[rev-vdW-DF2] reaction Ru(Me-amd)2(CO)2* → Ru(Me-amd)(CO)2* + Me-amd* on Ru(10-15) precovered with 23.6 B per nm², 1.69 nm² cell, Me-amd: N,N'-dimethylacetamidinate (remark: this method missed its lab check on clean surfaces' barriers; the search may have missed a lower arrangement of the layer; the barrier may be too low, as DFT didn't follow the whole path): energy barrier for the surface reaction from the adsorbed initial state = 1.35 eV, activation energy of the reverse reaction from the separately adsorbed products = 5.67 eV, TS energy vs. gas-phase reactant = -2.17 eV
[r2SCAN+rVV10//rev-vdW-DF2] cyclo[CH₂CH₂CH₂CH₂CH₂CH₂CH₂CH₂]_ads → cyclo[CH₂CH₂CH₂CH₂CH₂CH₂CH₂CH]_ads + H_ads at the rhodium (100) surface (remark: the same calculation in rev-vdW-DF2 missed its lab check): energy barrier for the surface reaction from the adsorbed initial state = 0.45 eV, TS energy vs. gas-phase reactant = -0.71 eV